First-principles data

## tetragonal CaSiN2 (I-42d), gap: HSE06, wavelength: 589, thickness: 500
r²SCAN with independent particles and HSE06's gap, at 589 nm results
index of refraction n for 589 nm light: 2.13
birefringence at 589 nm: 0.024